We ran HISS on a Si dangling bond (backed by two Ge and one Si) with Al in place of the Si near the interface of HfO2/SiO2 on Si0.75Ge0.25(001) strained to Si (0.6 Å into the Si0.75Ge0.25 from interface 4, the lower (001) face of Si0.75Ge0.25 against SiO2) (remark: one site in one model; the defect moves or rebonds away from this site; a hybrid's energy for a metal is a doubtful reference; not checked against measurements) and found that its passivation reaction energy (negative if exothermic) exchanging atoms with fcc Al and Si (Fermi level at mid-gap of Si0.75Ge0.25) is -0.26 eV. We ran r2SCAN on a Si dangling bond (backed by three Si, a model of the Pb1 centre) with Al in place of the Si near the interface of SiO₂ on (001) silicon (0.7 Å into the Si from interface 2) (remark: one site in one model; not checked against measurements) and found that its passivation reaction energy (negative if exothermic) exchanging atoms with fcc Al and Si (Fermi level at mid-gap of Si) is -0.12 eV.